{"formula": "Hf0.5Zr0.5O2:Ho (Pca2₁, 12.5% cation-site substitution, 3.12% of O sites vacant for charge balance)", "case": "stress-free, one quasi-random Hf14Zr14Ho4O62 cell", "xc": "HSE06", "remark": "not checked against measurements; 4f levels left out", "computed bandgap (counting any defect levels) [eV]": 5.35}